DFT results

Calculations on an unsupported (001) nanosheet comprising 7 cationic layers of orthorhombic Pca21-Hf0.5Zr0.5O2 (polar axis c, Hf and Zr in alternate planes, bare, faces named by its polarization as cut) with one-shot HSE06 on r²SCAN+rVV10 orbitals and geometries (remark: not checked against measurements; the film left that phase as it relaxed, and what it became depends on the search) yield a slab energy in excess of the bulk crystal divided by the total area of both surfaces of 1.457 J/m2 and a ΔE vs. bulk monoclinic (P21/c) of 410.3 meV per cation.

With HSE06 on r²SCAN+rVV10 geometries, we obtain for a free-standing (001) film of 4 cation layers cut from polar orthorhombic (Pca21) HfO2 (polar axis c, with 2 H2O taken up on each face per 26 Å² cell) (remark: not checked against measurements; includes the effect of the field from its faces' net charge; it may have no barrier to the lower form; only metastable) a surface excess energy per unit area relative to the parent crystal and gaseous H2O at 0 K, averaged over both sides of 0.110 J/m2 and an energy measured from the monoclinic (P21/c) bulk and a reservoir of free H2O at 0 K of 117.5 meV per cation.

With r²SCAN on r²SCAN+rVV10 geometries, we obtain for a free-standing (011) film of 7 cation layers cut from non-polar orthorhombic (Pbcn) ZrO2 (indexed on a 5.0 × 5.6 × 5.2 Å cell, bare) (remark: not checked against measurements; the Pbcn crystal isn't quite a minimum; the film left that phase as it relaxed, and what it became depends on the search) a slab energy in excess of the bulk crystal divided by the total area of both surfaces of 1.630 J/m2, a ΔE vs. bulk monoclinic (P21/c) of 684.4 meV per cation and a vacuum-level difference ΔE_vac between the two sides (absolute value) of 0.00 eV.

Calculations on a (0001) slab in vacuum with 6 cation layers cleaved from bulk wurtzite AlN (space group P6_3mc) (2×2 cell, with 2 × (Cl⁻ added on the positive face and H⁺ added on the negative face) per 33 Å² cell) with LDA on r²SCAN+rVV10 geometries (remark: not checked against measurements; includes the effect of the field from its faces' net charge) yield a surface excess energy per unit area relative to the parent crystal and gaseous HCl at 0 K, averaged over both sides of 0.848 J/m2, a relative energy (bulk P63mc wurtzite plus free HCl at 0 K set to zero) of 147.0 meV per cation and an E_ads per charge pair put on the faces of the bare film by taking up HCl (negative if favourable) of -5.955 eV.

With r²SCAN+rVV10, we obtain for C2/m β-Ga2O3 as a free-standing (-201) film of 4 cation layers (indexed on a 12.2 × 3.0 × 5.8 Å cell, bare) (remark: not checked against measurements; the film left that phase as it relaxed, and what it became depends on the search) a slab energy in excess of the bulk crystal divided by the total area of both surfaces of 1.311 J/m2, an energy relative to the bulk β (C2/m) phase of 458.7 meV per cation and a vacuum-level difference ΔE_vac between the two sides (absolute value) of 0.00 eV.

With LDA on r²SCAN+rVV10 geometries, we obtain for a free-standing (112) film of 2 cation layers cut from anatase (I41/amd) TiO2 (bare) (remark: not checked against measurements; the film left that phase as it relaxed, and what it became depends on the search) a slab energy in excess of the bulk crystal divided by the total area of both surfaces of 0.843 J/m2 and a vacuum-level difference ΔE_vac between the two sides (absolute value) of 0.00 eV.